With r²SCAN, we obtain for FePd2Pt [P4/mmm] a maximum atomic magnetic moment μ_max of 3.56 μB, a volume magnetization μ0M of 0.92 T, an abs((N_↑ − N_↓)/(N_↑ + N_↓)) at EF of 41 % and a magnetic energy difference ΔE = E_other − EFM (lowest-energy other order) of 28 meV per magnetic atom. With GGA-PBE, we obtain for ScFe2Co [R-3m, No. 166] a maximum atomic magnetic moment μ_max of 2.13 μB, a volume magnetization μ0M of 1.07 T, an abs((N_↑ − N_↓)/(N_↑ + N_↓)) at EF of 17 % and a magnetic energy difference ΔE = E_other − EFM (lowest-energy other order) of 75 meV per magnetic atom.